Computed values

ferroelectric orthorhombic HfO2, complex formed by carbon replacing oxygen and titanium replacing hafnium, defect charge -2, O site with CN = 4, C1 point symmetry by r2SCAN => C-Ti bond distance at the defect site 1.861 Å, total spin magnetic moment 0 μB